When the reaction Ru(C2H5)Cp(CO)2* → Ru(cyclo[CCHCHCHCH])(C2H5)(CO)2* + H* on Ru(10-15) is calculated with r2SCAN+rVV10//rev-vdW-DF2 (remark: the same calculation in rev-vdW-DF2 missed its lab check), the reaction barrier measured from the adsorbed reactant is 0.33 eV and the apparent activation barrier, referenced to the gas-phase reactant is -3.68 eV.

We ran RPBE//rev-vdW-DF2 on the reaction Mo((CH3)3CN)2(N(CH3)2)2* → Mo((CH3)3CN)2(CH3NCH2)(N(CH3)2)* + H* on Mo(110) precovered with 1.7 N(CH3)2 per nm² (cell cross-section 1.75 nm^2) (remark: the reactant is unbound in this method, so this means little) and found that its reaction barrier measured from the adsorbed reactant is 0.87 eV.

We ran r2SCAN+rVV10//rev-vdW-DF2 on the surface reaction Rh(CH3)(CO)2_ads → Rh(CO)2_ads + CH3_ads over Rh(111) (remark: the same calculation in rev-vdW-DF2 missed its lab check; the slab's lower magnetic state isn't used) and found that its reaction barrier measured from the adsorbed reactant is 0.26 eV.